potassium pyrovanadate [No. 12] was studied in DFT-r2SCAN, where its calculated Eg equals 3.9 eV.

calcium hafnate [No. 74] was studied in DFT-r2SCAN, where its calculated Eg equals 4.6 eV.

Within DFT-r2SCAN, H3 Na1 Ni1 [No. 221] is found to have a calculated Eg of 0.3 eV.

Ba7 F8 In2 Se6 [No. 12] was studied in DFT-r2SCAN, where its calculated Eg equals 1.7 eV.